DFT results

## Pb(PF6)Br (P1, triclinic)
r2SCAN results
calculated least direct gap: 4.25 eV
calculated band gap with spin-orbit coupling: 3.11 eV

## C7H6ClN5 (P2_1/c, monoclinic)
HSE06 results
calculated least direct gap: 4.73 eV
calculated band gap with spin-orbit coupling: 4.69 eV